formula  symmetry  functional  result
monoclinic Ag2 Hg2 S6 U1  C2/m  r2SCAN+rVV10 shifted to the HSE06 gap  refractive index at 589 nm (along b) 2.18; refractive index at 589 nm (at 49° from a) 3.05; refractive index at 589 nm (at 37° from c) 3.35
ScRh$_6$SiP$_3$  #174  r2SCAN  interband ε2 (3 eV) 16; interband ε2 (5 eV) 9.7